Within r2SCAN, Ni12Ge3Sb (P4/mmm) is found to have a spectral reflectance R(λ) at 450 nm of 56 %, a spectral reflectance R(λ) at 550 nm of 66 %, a spectral reflectance R(λ) at 633 nm of 70 % and a spectral reflectance R(λ) at 650 nm of 71 %.

Within r2SCAN, Zr2V3Ru (P63/mmc, hexagonal) is found to have a spectral reflectance R(λ) at 450 nm of 57 %, a spectral reflectance R(λ) at 550 nm of 60 %, a spectral reflectance R(λ) at 633 nm of 62 % and a spectral reflectance R(λ) at 650 nm of 64 %.

BiTeO4 (C2/c) was studied in r2SCAN, where its spectral reflectance R(λ) at 450 nm equals 17 %, its spectral reflectance R(λ) at 550 nm equals 16 %, its spectral reflectance R(λ) at 633 nm equals 12 % and its spectral reflectance R(λ) at 650 nm equals 11 %.

Within r2SCAN, In4SnBi (Pmma, orthorhombic) is found to have a spectral reflectance R(λ) at 450 nm of 83 %, a spectral reflectance R(λ) at 550 nm of 82 %, a spectral reflectance R(λ) at 633 nm of 80 % and a spectral reflectance R(λ) at 650 nm of 80 %.